Computed values

B2 KCl (space group Pm-3m) by r2SCAN+rVV10 → nearest-neighbour K–Cl distance 3.23 angstrom
gadolinium tin germanide (GdSnGe) (space group Cmcm, No. 63) by r2SCAN → Sn 5p PDOS per atom integrated over occupied states 2.6, Sn 5p-band center vs. EF (occupied states) -2.58 eV, Ge 4s PDOS per atom integrated over occupied states 1.4, Ge 4s-band center vs. EF (occupied states) -8.27 eV, Ge 4p PDOS per atom integrated over occupied states 2.7, Ge 4p-band center vs. EF (occupied states) -2.50 eV